AlRuO3 (P21/c) was studied in r²SCAN, where its energy relative to competing phases equals 76 meV/atom, its cohesive energy Ec equals 5.80 eV per atom and its Fermi-level density of states equals 0.14 per eV per atom.

Within r2SCAN+rVV10, HfZrSnO6 (P21/c) is found to have an energy relative to competing phases of 22 meV/atom.

Within r2SCAN+rVV10, Bi2Fe3O7 (P21) (remark: with spin-orbit coupling) is found to have an energy relative to competing phases of 122 meV/atom.

Within r2SCAN+U, Sc2GaTiO6 (Pna21) is found to have an energy relative to competing phases of 61 meV/atom.

NbPO5 (C2221) was studied in r²SCAN, where its energy relative to competing phases equals 245 meV/atom.

Within r2SCAN+rVV10, TcCCl7 (P-1) is found to have an energy relative to competing phases of 6 meV/atom.

PdB (P1) was studied in r²SCAN, where its energy relative to competing phases equals 73 meV/atom, its cohesive energy Ec equals 5.28 eV per atom and its Fermi-level density of states equals 0.24 per eV per atom.

Rh40Be19Si21 (I4/m) was studied in r²SCAN, where its energy relative to competing phases equals 36 meV/atom and its cohesive energy Ec equals 5.67 eV per atom.

LaNb3Ga2B4 (P2/c) was studied in r²SCAN, where its energy relative to competing phases equals 44 meV/atom and its Fermi-level density of states equals 0.38 per eV per atom.

Within r²SCAN, BaLa2Ga2As4 (P21/c) is found to have an energy relative to competing phases of 51 meV/atom and a cohesive energy Ec of 4.22 eV per atom.

BiNbO4 (P21) was studied in r²SCAN, where its energy relative to competing phases equals 137 meV/atom.

Within r2SCAN+rVV10, Bi2SbTe5 (P-3m1) is found to have an energy relative to competing phases of 6 meV/atom and a cohesive energy Ec of 2.75 eV per atom.

Within r2SCAN+rVV10, InAlSn3N4 (P3m1) is found to have an energy relative to competing phases of 82 meV/atom and a Fermi-level density of states of 0.20 per eV per atom.

ordered Ta0.5Nb0.5Sb (C2/m) was studied in r2SCAN+rVV10, where its energy relative to competing phases equals 14 meV/atom and its Fermi-level density of states equals 0.31 per eV per atom.

Within r²SCAN, Tl3CdNi4O14 (R-3m) is found to have an energy relative to competing phases of 36 meV/atom and a Fermi-level density of states of 0.35 per eV per atom.

FeBr2 (Pnma) was studied in r2SCAN+U+rVV10, where its energy relative to competing phases equals 20 meV/atom.

ScRhIr5SnB (Imm2) was studied in r²SCAN (remark: with spin-orbit coupling), where its energy relative to competing phases equals 61 meV/atom.

Within r²SCAN, GeIrO3 (Pm) is found to have an energy relative to competing phases of 85 meV/atom and a Fermi-level density of states of 0.24 per eV per atom.

Within r2SCAN+rVV10, Ag4CoS3 (Pc) is found to have an energy relative to competing phases of 40 meV/atom, a cohesive energy Ec of 3.57 eV per atom and a Fermi-level density of states of 0.10 per eV per atom.

BaBiMnFeO5 (P4/nmm) was studied in r²SCAN (remark: with spin-orbit coupling), where its energy relative to competing phases equals 127 meV/atom.

Ba2CaRuSb3 (P1) was studied in r²SCAN, where its energy relative to competing phases equals 75 meV/atom, its cohesive energy Ec equals 3.83 eV per atom and its Fermi-level density of states equals 0.25 per eV per atom.

Within HSE06, HgW3O9 (P63cm) (remark: with spin-orbit coupling) is found to have an energy relative to competing phases of 54 meV/atom.

YScZrO5 (P-1) was studied in r²SCAN, where its energy relative to competing phases equals 35 meV/atom and its cohesive energy Ec equals 7.31 eV per atom.

Within r²SCAN, ScAu2Al (Fm-3m) (remark: with spin-orbit coupling) is found to have an energy relative to competing phases of 41 meV/atom.

Within r²SCAN, V3Mn2Fe (P-3m1) is found to have an energy relative to competing phases of 5 meV/atom and a Fermi-level density of states of 0.51 per eV per atom.

anatase-type ZrO2 (I41/amd) was studied in r²SCAN, where its energy relative to competing phases equals 48 meV/atom.

Within r²SCAN, Be26Si3P16 (C222) is found to have an energy relative to competing phases of 60 meV/atom.

Within r²SCAN, Nb6Mn6BeSi3As2 (P3) is found to have an energy relative to competing phases of 1 meV/atom and a Fermi-level density of states of 0.35 per eV per atom.

Within r2SCAN+rVV10, Bi2ZrSnS6 (P21/m) is found to have an energy relative to competing phases of 26 meV/atom and a cohesive energy Ec of 4.15 eV per atom.

Within r²SCAN, BaCr2SnS5 (P-1) is found to have an energy relative to competing phases of 22 meV/atom.

Within r²SCAN, Mg3IrO6 (Ia-3) is found to have an energy relative to competing phases of 40 meV/atom.

Within r²SCAN, ZrTiWMn3 (P63mc) is found to have an energy relative to competing phases of 65 meV/atom and a Fermi-level density of states of 0.94 per eV per atom.